Simulation summary

Within PBEsol, V₃BiPb₃O₁₂ (space group Cc, monoclinic) is found to have a formation energy of -1.96 eV/atom.

ceria (CeO2) (space group Fm-3m) was studied in HSE06, where its elastic stiffness coefficient c33 equals 402 GPa, its elastic stiffness coefficient c44 equals 55.7 GPa and its elastic stiffness coefficient c66 equals 55.7 GPa. As measured, it has a C44 of 60 GPa (fluorite, single crystal, 298 K).